CaZn2P2 (P-3m1) was studied in r2SCAN's harmonic phonons, and in part a learned potential's expansion of a structure that it relaxed and DFT didn't, where its band-gap ZPR with r2SCAN phonons equals -52 meV, its band gap renormalization at 300 K relative to the static lattice (r2SCAN phonons) equals -80 meV and its band gap temperature coefficient near 300 K (r2SCAN phonons) equals -0.146 meV/K.